[r2SCAN] ScAuO2 (R-3m): second-order elastic constant C13 = 113.2 GPa, second-order elastic constant C33 = 384.9 GPa, second-order elastic constant C44 = 17.49 GPa, ν (Hill average) = 0.367
[HSE06] Lu2CuAl3 (Cm): density of electronic states g(E) within roughly 0.2 eV on either side of the Fermi level = 0.488 states/eV per atom, arithmetic mean of the Voigt and Reuss shear moduli = 54.49 GPa, Young's modulus E in the Hill approximation = 134.0 GPa, ν (Hill average) = 0.230, polycrystalline P-wave velocity = 4.702 km s⁻¹, polycrystalline shear wave velocity = 2.786 km s⁻¹